Computed values

Formula & Space group & System & Theory & Remark & Result & experimental value \\
\hline
PbZn$_{7}$O$_{8}$ & P3m1, #156 & - & vdW-DF-cx & - & hole eff. mass (directional harmonic avg.) 2.724 m_0 & - \\
LiCa4TaNb2O12 & I4/mmm & - & DFT-PBEsol & doubtful & hole eff. mass (directional harmonic avg.) 1.235 m_0 & - \\
Mg$_{2}$Zn$_{4}$Se$_{5}$Te & Cm, #8 & - & DFT (r2SCAN) & - & hole eff. mass (directional harmonic avg.) 0.383 m_0 & - \\
RbAlSbH & P6$_{3}$mc, #186 & - & revTPSS & - & hole eff. mass (directional harmonic avg.) 0.271 m_0 & - \\
LaLuCu2O4 & P-3m1 & - & GAM & doubtful & hole eff. mass (directional harmonic avg.) 3.224 m_0 & - \\
Na2TlInCl4 & Imma & - & DFT (LDA) & doubtful & hole eff. mass (directional harmonic avg.) 1.691 m_0 & - \\
C$_{2}$N$_{2}$O & Cmce, #64 & - & rVV10 & doubtful & hole eff. mass (directional harmonic avg.) 2.068 m_0 & - \\
LaY4ScO9 & Cm & - & TASK & doubtful & hole eff. mass (directional harmonic avg.) 3.688 m_0 & - \\
PbHg$_{2}$ZnTe$_{4}$ & I$\bar{4}$, #82 & - & SG4 & - & hole eff. mass (directional harmonic avg.) 0.637 m_0; stiffness matrix element C11 44.37 GPa; stiffness matrix element C12 33.78 GPa; stiffness matrix element C13 34.52 GPa; stiffness matrix element C33 48.81 GPa & - \\
C3H6CrN2O6 & P21/m & -2.25% biaxial strain in the (001) plane & r2SCAN+rVV10 & doubtful & hole eff. mass (directional harmonic avg.) 4.535 m_0 & - \\
LiTiCoSn & F$\bar{4}$3m, #216 & - & DFT (LDA) & - & hole eff. mass (directional harmonic avg.) 1.321 m_0; modulus of rigidity (Hill average) 81.74 GPa; Young's modulus E in the Hill approximation 206.8 GPa; stiffness matrix element C11 239.3 GPa; stiffness matrix element C12 100.0 GPa & - \\
BaSr2Ca3O6 & C2 & - & DFT-PBEsol & - & hole eff. mass (directional harmonic avg.) 2.218 m_0 & - \\
ZrSn2S6 & P-31m & P-31m order with 33% unlike pairs & r2SCAN+D3(BJ) & - & hole eff. mass (directional harmonic avg.) 0.869 m_0; relative energy taking the P$\bar{3}$1m atomic ordering with 67% unlike-species pairs as zero -43.67 meV per atom & - \\
α-B & R$\bar{3}$m, #166 & ε_[11$\bar{2}$0] = +1.6%, uniaxial & DFT (r2SCAN) & - & hole eff. mass (directional harmonic avg.) 0.283 m_0; energy relative to the unstrained structure 2.234 meV per atom; uniaxial stress σ (positive in tension) 6.147 GPa & unstrained B (β-rhombohedral, R-3m): hole mass = 1.8 m_e \\
Fr3NaBrCl3 & Amm2 & - & DFT (r2SCAN) & doubtful & hole eff. mass (directional harmonic avg.) 1.469 m_0 & - \\
Hf2CN4 & P-3m1 & +3% biaxial strain in the (0001) plane, other dimensions held & DFT-PBEsol & - & hole eff. mass (directional harmonic avg.) 1.035 m_0; energy relative to the unstrained structure 24.82 meV per atom; average in-plane normal stress (+ tensile, − compressive) 10.48 GPa & - \\